Calculated properties

Task: estimate the r²SCAN+U result for triclinic mercury cadmium manganese oxide Hg₂CdMnO₆ (No. 2).
Answer: net magnetic moment μ 0.00 μB per atom

Task: estimate the r²SCAN+U result for monoclinic FeAs₃O₉ (No. 9).
Answer: net magnetic moment μ 0.00 μB per atom